GaAlAs$_{2}$:C (P-4m2, [C] = 3.4×10²⁰ cm⁻³, 1.56% of As sites) (neutral dopants arranged periodically in an ordered alloy, fixed undoped r2SCAN cell, without spin-orbit interaction) was studied in TASK on r2SCAN geometries (remark: the same calculation in HSE06 missed its lab check), where its optical effective mass (undoped host with as many holes in rigid bands) equals 0.464 m_e and its unscreened plasma energy (undoped host with as many holes in rigid bands) equals 1.01 eV.

C$_\text{B}$–C$_\text{N}$ in h-boron nitride (at the measured lattice, charge +1, spin 1/2, about C2v symmetry, nucleus: B with 2 N at 1.43 Å and 1 C at 1.54 Å, 1.54 Å from the atom with the most spin, mean of 2 alike) was studied in DD-PBE0 on HSE06 geometries, where its isotropic ¹¹B hyperfine coupling a equals -18.9 MHz, its axial ¹¹B hyperfine coupling b (A∥ = a + 2b) equals 1.20 MHz, its quadrupole coupling eQVzz/h of ¹¹B equals 4.02 MHz and its net spin on the atom (in its Voronoi cell) equals 0.013 electrons.

An ordered monolayer of the sulfonic acid C4H10O3S (R-SO3H → RSO3* + ½ H2, R = butyl) on Ni(111) (clean surface) (molecules packed at 4.81 per nm², 1 to a cell) was studied in optB88-vdW on rev-vdW-DF2 geometries (remark: not checked against measurements; noisy by about 0.05 eV), where its work function of the uncoated surface equals 5.38 eV.

Within r2SCAN+rVV10, the reaction AsH3(g) + Cl* → AsH2* + HCl(g) (exchange with a surface group; the molecule's H atom bonds to the surface group's Cl atom, and the rest of the molecule stays on the surface) at a surface Ga atom on otherwise pristine GaP(110) surface (hydrogen attached to an adjacent phosphorus atom, in-plane cell area 1.25 nm²) is found to have a H-Cl distance at the transition state (a bond that the reaction forms) of 1.31 Å, a As-H distance at the transition state (a bond that the reaction breaks) of 2.86 Å and a Ga-Cl distance at the transition state (a bond that the reaction breaks) of 2.79 Å.

Within rev-vdW-DF2//r2SCAN+rVV10, the etch step SF6(g) → 2 F (each on 2 Hf) + SF4 (on 1 O), with the surface's O-Hf formed, and Hf-O parted (SF6 breaking its S-F bond) on clean monoclinic HfO$_{2}$(001) surface (1.06 nm² surface cell) (remark: not checked against measurements; the surface is metastable, as it has a lower form) is found to have an adsorption energy before reaction (negative if bound) of -0.24 eV and a reaction energy (from the separated reactants to the product) of -3.20 eV.

Within ωB97M(2) with measured sublimation enthalpies, the reaction Pt(CH3)2(cod)(g) + CH3CH2OH(g) → Pt(s) + cod(g) + CH3CHO(g) + 2 CH4(g) (cod: 1,5-cyclooctadiene) (remark: the same calculation in ωB97M-V missed its lab check) is found to have a reaction enthalpy at 298 K of -1.00 eV.

Within rev-vdW-DF2, gaseous Yb(C11H21Si2)3 (C11H21Si2 has SMILES C[Si](C)(C)c1cc[c-]([Si](C)(C)C)c1) (of the crystal in space group P21/c, Z = 4 (primitive cell)) is found to have a dipole moment of 0.04 D and a mean Yb-C bond length of 2.663 Å.

Within HSE06, B$_\text{C}$–F$_\text{i}$ in 4H-silicon carbide (4H polytype, charge -1, spin 1/2, on the quasi-cubic site of C, about Cs symmetry, nucleus: Si with 3 C at 1.88 to 1.90 Å and 1 B at 1.91 Å, 1.91 Å from the atom with the most spin) (remark: this charge is never the stable one; the isotropic part lacks core polarization) is found to have an isotropic ²⁹Si hyperfine coupling a of -30.8 MHz and an axial ²⁹Si hyperfine coupling b (A∥ = a + 2b) of -10.7 MHz.

Within optB88-vdW//rev-vdW-DF2, SiH$_{3}$SiH$_{2}$SiH$_{2}$ adsorbed on the silicon-terminated (112) face of tetragonal WSi$_{2}$ already covered with 12.9 oxygen atoms per square nanometer (surface cell area 1.24 nm²) (remark: the same calculation in rev-vdW-DF2 missed its lab check on clean surfaces; the surface itself rearranges; may include a further rebuilding of the surface) is found to have a formation energy (against SiH4(g) and H2(g)) of -0.68 eV and a change in adsorption energy from the clean surface (positive if weaker) of 0.41 eV.

Within rev-vdW-DF2//r2SCAN+rVV10, the reaction Hf(CH3CN)2* + 4 F* → Hf vacancy + HfF4(CH3CN)2(g) at a top Hf atom (originally bonded to 6 F; already out on the surface, 6.3 Å from its lattice site) on fluorinated monoclinic HfO2(-111), with 18.3 F per nm² (in a rebuilt form of the surface, 1.31 nm² cell) (remark: not checked against measurements; the surface has many rebuilt forms, and lower ones may exist; the surface is metastable, as it has a lower form) is found to have a desorption energy of the etch product of 3.33 eV.

a threefold-coordinated Si atom with one dangling bond and three Si neighbours, near the interface between HfO$_{2}$ and Si(001) (0.7 Å into the Si from interface 2, the lower (001) face of Si against HfO2, total charge 0, reaction: among the atoms of Si-H + HCl, a step that breaks Si-H, O-H and Hf-Cl and forms Si-Cl, Hf-Cl, Hf-H and H-H) was studied in HISS + transition-state theory with a kT/h prefactor (remark: one path at one site in one model; a more direct path may be much lower; not checked against measurements), where its log10 of the zero-point-corrected forward rate per second (at 125 °C) equals -7.0, its log10 of the zero-point-corrected forward rate per second (at 400 °C) equals 1.4, its log10 of the zero-point-corrected reverse rate per second (at 125 °C) equals -9.1 and its log10 of the zero-point-corrected reverse rate per second (at 400 °C) equals 0.1.

Within LDA on r2SCAN+rVV10 geometries, a shorted capacitor of polar (Pca21) Hf0.5Zr0.5O2 (001) between NbN(110) electrodes (8 cation planes thick, ordered alloy, rock-salt NbN strained to fit the film, abrupt single-domain model, polarization counted from cubic fluorite) (remark: the same calculation in HSE06 missed its lab check) is found to have an electron barrier (interface that the polarization points toward) of 0.24 eV.

EtOH adsorbed on α-quartz SiO2(10-10) with 7.6 vicinal silanols per nm² (adsorbed as the whole molecule, 0.76 per square nanometre) was studied in r2SCAN+rVV10, where its deformation energy of the surface equals 0.26 eV, its deformation energy of the adsorbate equals 0.02 eV, its interaction energy of the deformed adsorbate and surface equals -1.10 eV and its nonlocal dispersion term of the adsorption energy equals -0.20 eV.

Within r2SCAN with semicore states, an O atom (bonded to 3 Ga at 1.84 to 1.94 Å) in a-Ga$_{2}$O$_{3}$ (quenched, defect-free, sample ID 8) (remark: such values missed their lab check; a learned potential made the glass) is found to have a quadrupole coupling C_Q of ¹⁷O of 6.28 MHz.

Within r2SCAN, tetragonal tantalum trialuminide (#139) (D022 structure, uniaxial tension along [100] at a constant hydrostatic tension of 2 GPa, all other stress components relaxed, stress and strain measured from the hydrostatic state) (remark: not checked against measurements; approximate; only a few wavevectors were tested) is found to have a true stress at the first instability (by a soft phonon) of 22.1 GPa and an engineering tensile strain at the first instability of 13.5 %.

O-precovered Mo(321) (16.2 O per nm²) with adsorbed C$_{6}$H$_{6}$ (surface cell area 1.11 nm²) was studied in rev-vdW-DF2 (remark: this method missed its lab check on clean surfaces), where its adsorption energy (negative if bound) equals -0.63 eV.